AsS<sub>2</sub>BrF<sub>6</sub> (P1, No. 1) was studied in r2SCAN+D4, where its atomic volume equals 17 Å³ per atom. NaCrTiO4 (P21/m) was studied in LDA, where its theoretical density equals 3.95 g/cm3. Within GGA-PBE, Eu<sub>2</sub>NF<sub>2</sub> (P-3m1, No. 164) is found to have an E<sub>form</sub> of -2.6 eV per atom. Within r2SCAN+rVV10, Rb<sub>2</sub>Zn(SeO<sub>3</sub>)<sub>2</sub> (R-3m, No. 166) is found to have a bulk modulus of 63 GPa.